Computed values

With r2SCAN+rVV10, we obtain for perovskite LaLuO3 ((001) film at +1% biaxial strain, space group P21/m) (remark: not checked against measurements) a mean bond length of La of 2.489 Å, a shortest bond of La of 2.373 Å, an effective coordination number of La of 5.7, a largest displacement of La from its ideal site of 0.30 Å, a mean bond length of Lu of 2.197 Å and a shortest bond of Lu of 2.167 Å.
With r2SCAN+rVV10, we obtain for the anatase polymorph of TiO2 doped substitutionally with 2 La (for Ti) and interstitially with 2 Li per 8 formula units (most stable of the configurations tested, unstressed P-1 structure) (remark: not checked against measurements; the anatase cell is partly reconstructed) a mean bond length of La of 2.453 Å, a shortest bond of La of 2.344 Å, an effective coordination number of La of 6.8, a largest displacement of La from its ideal site of 0.77 Å, a mean bond length of Ti of 1.920 Å and a shortest bond of Ti of 1.819 Å.